Simulation summary

## a single V adatom on Pt(111)
r²SCAN+rVV10 results
remark: functionals disagree on its spin
d(ad–Pt), shortest, most stable site: 2.32 Å
height above the topmost atom of the clean surface at the most stable adsorption site: 1.59 Å
atoms-in-molecules (AIM) charge at the lowest-energy site: 1.20 e
abs(μ_spin) on the adatom (Hirshfeld, lowest site): 1.64 μB
hcp−fcc hollow-site energy difference: -0.003 eV